Simulation summary

Within LAK on r2SCAN geometries, an O atom (bonded to 1 In and 3 Zn; 3.73 Å from the defect) at interstitial H (charge -1; as a hydroxyl; nearest metals Zn at 2.4 Å, Ga at 2.5 Å, Zn at 2.6 Å, In at 2.8 Å and In at 3.0 Å) in amorphous indium gallium zinc oxide with an atomic ratio of In:Ga:Zn = 5:1:6 (remark: such values missed their lab check; a learned potential made the glass; it may ionize in a larger cell; metals trap two of the electrons, and in HSE06 such forms are almost never as stable as charge +1; the sign means little, as η is near 1) is found to have a ¹⁷O C_Q of -2.47 MHz.

the gas-phase dissociation WO2Me2 → W(O)Me2 + O was studied in CCSD(T)//ωB97X-D3(BJ) (remark: not checked against measurements; some of this molecule's thresholds have a large triples correction; a ground state's spin is unsure), where its BDE at 0 K equals 7.75 eV.

Within r2SCAN-D4//ωB97X-D3(BJ), the gas-phase dissociation MoCl(PMe3) → MoCl + PMe3 (remark: not checked against measurements) is found to have a BDE at 0 K of 1.71 eV.

the gas-phase dissociative electron attachment e⁻ + MeNH2 → NHMe + H⁻ (parent molecule: methylamine) was studied in r2SCAN-D4//ωB97X-D3(BJ) (remark: not checked against measurements), where its thermochemical threshold Eth(0 K) equals 3.29 eV.

the gas-phase ion-pair formation e⁻ + InCl3(thf) → InCl2(thf)⁺ + Cl⁻ + e⁻ (thf: tetrahydrofuran) was studied in PBE0-D3(BJ)//ωB97X-D3(BJ) (remark: not checked against measurements), where its thermochemical threshold Eth(0 K) equals 7.14 eV.

Within HSE06 on r2SCAN geometries, an O atom (neighbours Zn at 1.95 Å (which has 4 O), Zn at 1.95 Å (4 O), In at 2.16 Å (5 O), In at 2.29 Å (4 O); 4.57 Å from the defect) at an O vacancy holding one H (charge 0; as H on metal; the missing O was bonded to 1 In, 1 Ga and 1 Zn; nearest metals Zn at 1.9 Å, In at 2.3 Å, Ga at 3.2 Å, In at 3.7 Å and In at 3.8 Å) in amorphous InGaZnO4 of low density (5.24 g/cm³) (remark: a learned potential made the glass; it may ionize in a larger cell; this form is never the stable one in HSE06) is found to have a s-orbital spin population in the atom's PAW sphere of 0.013 electrons and an on-site p spin magnetisation within the PAW radius of 0.000 electrons.

Within ωB97M-V/SMD//B3LYP-D4, the first transition state in the aqueous cleavage of the Si-O bond of Si(OH)2F-OSiH3 (a cluster model of SiO2) by acetic acid (3 further explicit waters, etchant at 1 mol/L, associative path; at this point: Si-O forms and 2 H transfers) is found to have a Wiberg bond order (WBO) of the silicon–oxygen bond to the leaving group of 0.71, a q_IAO(central Si) of 1.94 e, a partial charge on the leaving oxygen from intrinsic atomic orbital analysis of -1.02 e and a Wiberg index for the partially formed Si-O bond of 0.38.

Within PBE0-D3(BJ), the gas-phase reaction InHF2 → InF2 + H (remark: not checked against measurements) is found to have a bond dissociation enthalpy (BDE) at 298 K of 275.0 kJ/mol and a reaction entropy change at 298 K, 1 bar of 114 J/(mol K).